{"formula": "Na2HgF4", "sg": "C2/m", "case": "(010) surface, 5.1 Å film", "xc": "HSE", "EA [eV]": 3.39}
{"formula": "Pd8AgGa2", "sg": "C2/m", "case": "(110) surface, 11.4 Å film", "xc": "r²SCAN", "surface energy σ [J/m^2]": 1.58}
{"formula": "In2MnTeO8", "sg": "Cmmm", "case": "(100) surface, 9.9 Å film", "xc": "HSE", "magnetization M [Bohr magnetons per atom]": 0.14}
{"formula": "ZnMo3", "sg": "Pm-3n", "case": "Cd_Zn, 1 out of 8", "xc": "LDA", "remark": "doubtful: it includes the strain energy of another functional's geometry", "substitution energy E_sub [eV]": 1.30}
{"formula": "Ba2H2O2ClI", "sg": "P3m1", "case": "Se_Cl, 1 out of 4", "xc": "HLE16", "cell spin magnetic moment [μB]": 1, "max. atomic spin moment m_s [μB]": 0.575}
{"formula": "ZrAg3KSeS3", "sg": "R3m", "xc": "GGA-PBEsol", "average high-frequency dielectric constant": 5.412, "mean long-wavelength refractive index": 2.326}
{"formula": "AlRu3Ti2", "sg": "P4/mmm", "case": "(101) face, 8.6-Å-thick slab", "xc": "r²SCAN", "computed energy gap [eV]": 0.00}
{"formula": "GaIn3Mg4Ba2", "sg": "C222", "xc": "LDA", "average DOS within approximately ±0.4 eV of the Fermi level [states/eV per atom]": 0.633}